Computed values

r²SCAN run on MgSnP2 (I-42d), (110) surface, ending in MgSnP2 over MgSnP2, from the bulk band edges finished: ionization potential (IP) = 5.61 eV
r²SCAN+rVV10 run on Cu(SCN)2 (P-1), (001) surface, ending in S over C finished: specific surface energy = 0.12 J/m2
HSE run on HgS3Zn2 (Fdd2), (0 1 0)-oriented surface, terminated by HgZnS2 over S, from the bulk band edges finished: ionization potential (IP) = 6.57 eV
r²SCAN run on BaSe2O5 (P21/c), (011) surface, ending in half a plane of O over Se, O, O, Se, half a plane of O and O, from the bulk band edges finished: electron affinity = 2.90 eV
r²SCAN with HSE06 band edges run on hexagonal perovskite Ba5O15Ta4, oxygen self-interstitial finished: unpaired electron count at charge +4 = 0.00, unpaired electron count at charge +3 = 1, unpaired electron count at charge +2 = 0.00, unpaired electron count at charge +1 = 1, unpaired electron count at charge 0 = 0.00, unpaired electron count at charge -2 = 0.00
r²SCAN+rVV10 run on C15H10AgN5O4 (P21), (0 0 1)-oriented surface, terminated by H (out of CH) over H, C, C (out of CH) and H finished: specific surface energy = 0.14 J/m2
r²SCAN with HSE06 band edges run on TeO2 (Fdd2), Cl on O's site, in the growth that favours it most finished: defect formation energy E^f for a mid-gap Fermi level = 1.50 eV
r²SCAN run on Co2Ni3Cu (P4/mmm), (101) surface, ending in CoNi over NiCu finished: Ni surface-atom displacement along the outward normal, referenced to the slab center = -0.11 Å, Co surface-atom displacement along the outward normal, referenced to the slab center = -0.15 Å
r²SCAN run on AsCrPd5 (P4/mmm), (1 0 0)-oriented surface, terminated by CrPd2 over Pd3As and, on the other side, terminated by Pd3As over CrPd2 finished: surface energy γ̄ (mean of top and bottom surfaces) = 1.49 J/m2, average tensile surface stress (τ11 + τ22)/2 = 1.4 N/m
r²SCAN run on CaIn3La5 (P-62m), (10-11)-oriented surface, terminated by a half layer of LaIn over La finished: In surface-atom displacement along the outward normal, referenced to the slab center = -0.47 Å, La surface-atom displacement along the outward normal, referenced to the slab center = -0.22 Å
r²SCAN+U run on CaO3V (P-1), (0 1 0)-oriented surface, terminated by O over Ca finished: on-site magnetic moment μ of the outermost V atoms = 0.71 μB
r²SCAN+U run on wolframite-type MnMoO4, (0 1 0)-oriented surface, terminated by 2 O over Mn finished: specific surface energy = 0.48 J/m2
r²SCAN with HSE06 band edges run on HfO7Si2Sn (C2), oxygen-site vacancy, site 4c at 0.14 0.19 0.26, in the growth that favours it most finished: charge-state +2 formation energy (EF at the VB maximum) = -0.91 eV, charge-state +1 formation energy (EF at the VB maximum) = 1.26 eV, charge-state 0 formation energy (EF at the VB maximum) = 2.90 eV, charge-state -1 formation energy (EF at the VB maximum) = 5.38 eV, charge-state -2 formation energy (EF at the VB maximum) = 9.23 eV
HSE run on m-HfO2, defect pair of hafnium-site barium and hafnium-site barium (remark: a lower state of Ba_Hf–Ba_Hf(+1) may be missing; the host may rearrange around Ba_Hf(+1); a lower state of Ba_Hf(+1) may be missing) finished: E_bind (> 0 is attractive) for Fermi level at the host's own trapped hole's level = 1.33 eV
r²SCAN run on IrSn2 (Fm-3m), neutral Sn vacancy, Sn-rich finished: E_f = 1.87 eV
r²SCAN run on GeNi2Sr (P63/mmc), (10-10)-oriented surface, terminated by a half layer of Ge over SrNi2 finished: Ge surface-atom displacement along the outward normal, referenced to the slab center = -0.26 Å